DFT results

transition-state theory on r²SCAN+rVV10 predicts that the reaction Al-N + H2 → Al-H + H-N of one molecule with one Al-N bond in vitreous Al3O3N (at a 1.85 Å scissile bond chosen as representative, where the attacked aluminum has 2 O and 2 N ligands and the leaving nitrogen binds 4 Al, its other bonds at 85°, 107° and 125° to this one) (remark: not checked against measurements; a learned potential made the glass; other bonds change too; may be several orders of magnitude too high; the search is unsure in glasses with a metal; includes the molecule's move from another atom, where it may react more easily; the attacked bond doesn't fully break; no tunnelling or back reaction) has a log10 of the rate constant in s⁻¹ (once the molecule is beside the bond, 25 °C) of -4.5.
r²SCAN+rVV10 predicts that the etch step Cl(g) → Cl (on the site's own Si), with the surface's Ge-Si parted (the first reaction of Cl• near the Si-Si back bond of (*Ge)(*Si)SiCl2; once the site has reacted with 1 Cl2; Ge in place of one of the site's Si neighbours) on Cl/Si(100)-(2×1) with Cl-Si-Si-Cl dimers (computational cell spanning 1.18 nm² in the surface plane) (remark: includes the strain of a crowded layer; its k-points omit Γ, so the gap may be too wide) has a highest occupied level of the slab (before the step, relative to vacuum) of -6.11 eV and a lowest unoccupied level of the slab (before the step, relative to vacuum) of -4.62 eV.
HSE06 ΔSCF on r²SCAN+rVV10 geometries predicts that a surface Zr atom (bonded to 6 O, and to C of the adsorbate; 1.4 Å below the adsorbate-free surface's top heavy atom) beside intact adsorbed GaMe3 on clean m-ZrO2(-111) (adsorbed at an areal density of 0.75/nm²) (remark: its lab check passed, but had no case like this; less sure for a transition metal in a compound) has a core-level Zr 3d5/2 binding-energy shift (relative to the substrate's own line) of 0.22 eV.
harmonic transition-state theory on optB88-vdW//rev-vdW-DF2 gives the reaction Ni(iPr-amd)2* → Ni(CH3CH(CH3)NC(CH2)NCH(CH3)CH3)(iPr-amd)* + H* on Ni/Si-terminated NiSi(111) precovered with 3.9 Cl per nm² (1.54 nm² cell, iPr-amd: N,N'-diisopropylacetamidinate) (remark: the same calculation in rev-vdW-DF2 missed its lab check on clean surfaces' barriers; the surface itself rearranges; the layer rearranges into a higher form than its reference, and a lower one may exist; an adsorbed state may be short-lived; the saddle has no imaginary mode on a rigid slab; the search may have missed a lower arrangement of the layer; may be too fast, as any rise to the separated fragments isn't counted) a log10 of the forward rate constant in s⁻¹ (200 °C) of -2.2, a log10 of the forward rate constant in s⁻¹ (300 °C) of 0.4 and a log10 of the forward rate constant in s⁻¹ (400 °C) of 2.2.